Formula & Space group & Case & Theory & Lowest optical phonon at the zone centre (negative if imaginary) [cm⁻¹] \\
\hline
trigonal InGa$_2$N$_2$As & #156 & +2.4% biaxial strain parallel to (10-10) & DFT-PBEsol & 58.75 \\